Computed values

1. low quartz (SiO2), F–H complex (F_O–H_i), charge +1, spin 1/2, about C1 symmetry, nucleus: O with 2 Si at 1.59 to 1.64 Å, 2.34 Å from the atom with the most spin: HSE06 (remark: this charge is never the stable one) integrated p spin density inside the atomic PAW sphere 0.046 electrons